ordered Fe₃Ni₄Al₀.₅Ga₀.₅ (space group Cmmm, no. 65); r2SCAN; magnetic moment: 1.39 μB per atom
NbTiO₄ (space group Pmma, no. 51); PBEsol; magnetic moment: 0.07 μB per atom
Ru2Ir3Co2 (space group C2/m), (100) surface, 4.3 Å film; r2SCAN; magnetic moment: 0.86 μB per atom
Co₅Cr (space group C2/m, no. 12), (100) face, 11.0 Å film; r2SCAN (remark: doubtful); magnetic moment: 1.55 μB per atom
SnCrO₄ (space group I4̄m2, no. 119), (100) face, 3.8 Å film; HSE06; magnetic moment: 0.33 μB per atom
HfNbMn2 (space group P4/mmm), (110) surface, 6.5 Å film; r2SCAN; magnetic moment: 0.90 μB per atom
Cr₂ScTe₄ (space group C2/m, no. 12), (001) face, 6.1 Å film; PBEsol; magnetic moment: 0.36 μB per atom
FeIrMnAl (space group F-43m); LDA; magnetic moment: 0.68 μB per atom
AlB2-type CrB2 (space group P6/mmm), (10-11) surface, 9.6 Å film; LDA; magnetic moment: 0.00 μB per atom
AlCo₃Sc₂, slab model of the (101̄0) surface, about 9 Å thick (on the ordered crystal's own axes), with Fe for the outermost Co; r2SCAN; magnetic moment: 0.61 μB per atom
ZnIr₄Fe, slab model of the (110) surface, about 8 Å thick; BEEF-vdW (remark: not the ground state); magnetic moment: 0.45 μB per atom
Mn₂Ge, slab model of the (101̄0) surface, about 14 Å thick, with Ni for the outermost Mn; r2SCAN; magnetic moment: 1.96 μB per atom
CuNi (space group C2/m, no. 12), (001) face, 17.0 Å film; PBEsol (remark: doubtful); magnetic moment: 0.10 μB per atom
NiPd₆Co₂ (space group Fmmm, no. 69), (100) face, 7.6 Å film; LDA; magnetic moment: 0.75 μB per atom
Mn2FeSn (space group F-43m), (110) surface, 8.4 Å film; r²SCAN+rVV10; magnetic moment: 2.54 μB per atom
Pt2Ni8Ga (space group C2/m); r2SCAN; magnetic moment: 0.49 μB per atom
Zn₄CuCoMn₂ (space group Pmmm, no. 47); BEEF-vdW; magnetic moment: 0.84 μB per atom
FeCuSb, slab model of the (100) surface, about 8 Å thick, with Ag for the outermost Cu; PBEsol; magnetic moment: 0.75 μB per atom
AlVF₅ (space group Immm, no. 71), (001) face, 11.3 Å film; HSEsol; magnetic moment: 0.43 μB per atom
VHf₂Te₆ (space group C2/m, no. 12); rVV10; magnetic moment: 0.18 μB per atom
Ti3PdAl2, (100) film, about 10 Å thick ({110} on the underlying tetragonal axes), with In for the outermost Al; PBEsol; magnetic moment: 0.14 μB per atom
CoRu₃V₄ (space group P4/mmm, no. 123), (110) face, 10.5 Å film; optPBE-vdW; magnetic moment: 0.19 μB per atom
CoIr₂Ru (space group P4/mmm, no. 123), (110) face, 3.8 Å film; PBEsol (remark: doubtful); magnetic moment: 0.33 μB per atom
HfMnO4 (space group P2/c); PBEsol (remark: not the ground state); magnetic moment: 0.50 μB per atom
In₂CrSe₂S₂ (space group Imma, no. 74); BEEF-vdW; magnetic moment: 0.46 μB per atom
Y2CoZn (space group P4/mmm); OFR2; magnetic moment: 0.14 μB per atom
ZrCu₂F₈ (space group I422, no. 97); r²SCAN+D3(BJ)-ATM; magnetic moment: 0.18 μB per atom
MnSrGe (space group P4/nmm, no. 129), (100) face, 4.0 Å film; PBEsol; magnetic moment: 0.88 μB per atom
Fe₂CsSe₃ (space group Cmcm, no. 63); HSE06; magnetic moment: 0.83 μB per atom
CoLa₂SrBaTe₂O₁₂ (space group R3, no. 146); B3PW91; magnetic moment: 0.16 μB per atom
MnSeTe (space group P3m1), sheet, 2 layers; r²SCAN+rVV10; magnetic moment: 1.02 μB per atom
SnCo₄Sc₅ (space group P4/mmm, no. 123); PBEsol (remark: doubtful); magnetic moment: 0.04 μB per atom